Calculations on Sc4WC4Te (space group R-3m) with r2SCAN yield a magnetic moment of 0.00 μB per atom. With r2SCAN, we obtain for TaGa₂SbO₈ (space group No. 13) a magnetic moment of 0.00 μB per atom. With r2SCAN+rVV10, we obtain for Ta2FeIrGeSb (space group Pmn21) a magnetic moment of 0.00 μB per atom. Calculations on Sr4PdO5 (space group I4/m) with r2SCAN yield a magnetic moment of 0.00 μB per atom.